First-principles data

Ba2SrTa2O5N2 (space group I4/mmm) / HSE06 / calculated least direct gap 2.78 eV / calculated band gap with spin-orbit coupling 2.19 eV
Cd2ZnPSCl (space group Cc) / r2SCAN / formation energy -0.7 eV per atom
Mo13S25 (space group Pmma) / r²SCAN+D4 / volume 18 Å³ per atom
BiMgZnVO6 (space group Ama2) / HSEsol / volume 13 Å³ per atom
Ba3Ga3Ge2NbO14 (space group P321) / r2SCAN / bulk modulus 96 GPa
orthorhombic NaTaO3 (space group Pnma), ion: H, by: interstitial, directions: 3 / HSE06 (on a learned potential's structures, which DFT didn't relax again where its forces were small, with any size correction from that potential's own relaxations, and in HSE06's lattice) / migration barrier for interstitial H in all three directions, by HSE06 0.70 eV
3C-SiC (space group F-43m) / r2SCAN / density 3.22 g/cm³ / energy above competing phases -299 meV/atom / cohesive energy 6.44 eV/atom; vs observed: density = 3.21 g/cm³ (3C), cohesive energy = 6.34 eV per atom (β (cubic))
CeMo6Se6S2 (space group R-3) / PBEsol / magnetic moment 0.0 μB per atom
Li6MgTe4 (space group P-4m2) / r2SCAN / volume 25 Å³ per atom
SrLu2O4 (space group Pnma), site: Sr / r²SCAN+U, at the ground state's structure / estimated depth of Ce³⁺'s 5d level below the conduction band 0.82 eV
ZnHPTeO6 (space group P21), (001) surface / r²SCAN+rVV10 / surface energy 0.4 J/m²
NiTiTe2 (space group P3m1) / r2SCAN / formation energy -0.8 eV per atom